DFT results

HSE06+D3(BJ) predicts that LaCa2N2 [R-3m] has a N(E) within ~0.4 eV of E_F of 0.140 states/eV per atom.
LDA predicts that a substitutional iron impurity at the nickel site (Fe_Ni) (next to 8 Cu and 4 Ni) in Cu6Ni5Rh [P2/m] (1 in 10) has a N(E) within ~0.4 eV of E_F of 1.273 states/eV per atom, a spin polarization P close to the Fermi level of -23.67 %, a total spin moment m_s of the cell of 6.011 μB and a maximum local spin moment of 2.920 μB.
PBEsol gives Co8Ti [I4/mmm] a N(E) within ~0.4 eV of E_F of 1.135 states/eV per atom, a spin polarization P close to the Fermi level of -53.05 % and a maximum local spin moment of 1.438 μB.
mBEEF predicts that a neutral Pd interstitial in Y3PdZn3Si2 [P31m] (27-atom cell) has a N(E) within ~0.4 eV of E_F of 0.387 states/eV per atom.
vdW-DF3-opt1 predicts that a substitutional arsenic impurity at the germanium site (As_Ge) in Sc10Ge3Te3 [P31m] (1 in 9) has a N(E) within ~0.4 eV of E_F of 0.829 states/eV per atom.
PBEsol predicts that Ag substituting for Ni (site 2 of 4) in Pd3Ni7 [P-6m2] (4.76% Ag) has a N(E) within ~0.4 eV of E_F of 1.615 states/eV per atom, a spin polarization P close to the Fermi level of -58.13 %, a total spin moment m_s of the cell of 15.12 μB and a maximum local spin moment of 0.799 μB.
r²SCAN gives a neutral copper vacancy (V_Cu) (next to 2 Cu, 3 In and 4 Sn) in SnIn3Cu4 [Pmm2] (32-atom cell) a N(E) within ~0.4 eV of E_F of 0.318 states/eV per atom.
HSE06 predicts that Ti2O3 [Immm] (remark: doubtful: it relaxed to a cell whose proportions differ from the given one's by over 8%) has a N(E) within ~0.4 eV of E_F of 0.064 states/eV per atom.
LDA predicts that Ni substituting for Pd in RhPdAgIn [F-43m] (1 in 8) has a N(E) within ~0.4 eV of E_F of 0.397 states/eV per atom.
HSE06 gives AlV2C MAX phase a N(E) within ~0.4 eV of E_F of 0.403 states/eV per atom.
r²SCAN gives a substitutional platinum impurity at the palladium site (Pt_Pd) (next to 8 Ag and 4 Pd) in Ag5Pd4 [C2/m] (1 in 16) a N(E) within ~0.4 eV of E_F of 0.401 states/eV per atom.
rMS-RPBEl predicts that neutral hydrogen in an interstitial position (H_i) in In5RhSc [P4/mmm] (28-atom cell) has a N(E) within ~0.4 eV of E_F of 0.334 states/eV per atom.
BEEF-vdW predicts that a substitutional silicon impurity at the aluminum site (Si_Al) in Al4PtCo3 [P4/mmm] (1 in 16) has a N(E) within ~0.4 eV of E_F of 0.487 states/eV per atom.
optB88-vdW gives Pd2YSr [Pm] a N(E) within ~0.4 eV of E_F of 0.541 states/eV per atom.
PBEsol predicts that neutral antisite zirconium on the aluminum sublattice (Zr_Al) in AlZnPd4Zr2 [P-3m1] (72-atom cell) has a N(E) within ~0.4 eV of E_F of 0.574 states/eV per atom.
r²SCAN predicts that Zn3Ni2Sr [P6/mmm] has a N(E) within ~0.4 eV of E_F of 0.481 states/eV per atom.
HSE06 predicts that a neutral arsenic vacancy (V_As) in Ag6SrAs2 [P4/mmm] (36-atom cell) has a N(E) within ~0.4 eV of E_F of 0.235 states/eV per atom.
r²SCAN+rVV10 gives Ti2MnRh2AuGa2 [P-4m2] a N(E) within ~0.4 eV of E_F of 0.399 states/eV per atom.
r²SCAN+D3(BJ)-ATM+SOC predicts that a neutral zinc vacancy (V_Zn) (next to 1 Ag, 1 Hf and 12 Zn) in Zn14AgHf [Amm2] (32-atom cell) has a N(E) within ~0.4 eV of E_F of 0.299 states/eV per atom.
HISS gives MgSc2In [Fm-3m] a N(E) within ~0.4 eV of E_F of 0.574 states/eV per atom.
r²SCAN+SOC gives CV2 [P-3m1] a N(E) within ~0.4 eV of E_F of 0.531 states/eV per atom.
N12 predicts that Cu3Ti3S8 [R-3m] has a N(E) within ~0.4 eV of E_F of 0.397 states/eV per atom.
HSE06 predicts that Sn4CoSc [Fmmm] has a N(E) within ~0.4 eV of E_F of 0.361 states/eV per atom.
rev-vdW-DF2 gives Sn2TaS3TeSe2 [Cm] (remark: doubtful: the average over energy may be far from the value at the Fermi level itself, and can even change the other way) a N(E) within ~0.4 eV of E_F of 0.380 states/eV per atom.
r²SCAN+SOC gives Sn8Si4Ge11N [Amm2] a N(E) within ~0.4 eV of E_F of 0.188 states/eV per atom.
PBEsol gives a substitutional cobalt impurity at the silicon site (Co_Si) in TaSi2 [P3_212] (1 in 18) a N(E) within ~0.4 eV of E_F of 0.387 states/eV per atom, a spin polarization P close to the Fermi level of -5.76 %, a total spin moment m_s of the cell of 0.461 μB and a maximum local spin moment of 0.388 μB.
PBEsol gives BaCu4Se3 [Cmcm] a N(E) within ~0.4 eV of E_F of 0.084 states/eV per atom.
r²SCAN gives SnAl8Sr9Si18 [C2/m] (far pair) a N(E) within ~0.4 eV of E_F of 0.187 states/eV per atom and an energy of the pair relative to the two isolated defects of 0.104 eV.
HSE06 predicts that a substitutional hafnium impurity at the niobium site (Hf_Nb) in AuRhNb6 [Pm-3] (1 in 24) has a N(E) within ~0.4 eV of E_F of 0.694 states/eV per atom.
r²SCAN+SOC gives a substitutional gallium impurity at the copper site (Ga_Cu) in Cu3SrO4 [Pm-3n] (1 in 12) a N(E) within ~0.4 eV of E_F of 0.380 states/eV per atom.
PBEsol gives a substitutional rubidium impurity at the cesium site (Rb_Cs) in WNaCs2F6 [Fm-3m] (1 in 6) (remark: doubtful: the average over energy may be far from the value at the Fermi level itself, and can even change the other way) a N(E) within ~0.4 eV of E_F of 0.835 states/eV per atom.
r²SCAN gives a neutral Mo-on-Ir antisite in MoIrSi [Pnma] (24-atom cell) a N(E) within ~0.4 eV of E_F of 0.617 states/eV per atom.